Calculated properties

We ran DFT-PBEsol on Cu substituting for Ni in UNiSn in F-43m (1 in 8) and found that its DOS near EF (about ±0.4 eV) is 2.133 states/eV per atom, its spin polarization near the Fermi level is 82.21 %, its net spin magnetic moment per cell is 16.66 Bohr magnetons and its maximum site-projected spin moment is 1.815 Bohr magnetons.
When ErMn2Si2 in I4/mmm is calculated with DFT-r2SCAN (remark: doubtful: it includes the strain energy of another functional's geometry), the formation enthalpy is -0.58 eV atom⁻¹.
We ran DFT-PBEsol on Mn6FeCo3Ge6 in P312 and found that its ρ is 8.292 g/cm^3, its average nearest-neighbour interatomic distance is 2.407 Å, its cell parameter a is 6.906 Å, its unit cell dimension c is 4.840 Å, its average distance between Fe and its 8 nearest neighbours is 2.442 Å and its average distance between Co and its 8 nearest neighbours is 2.424 Å.
We ran r2SCAN+D3(BJ) on a neutral H interstitial in Y2GeCl2 in R-3m (35-atom cell) and found that its theoretical largest Eg near the Fermi energy is 0.216 eV and its theoretical highest occupied to lowest unoccupied eigenvalue gap is 0.000 eV.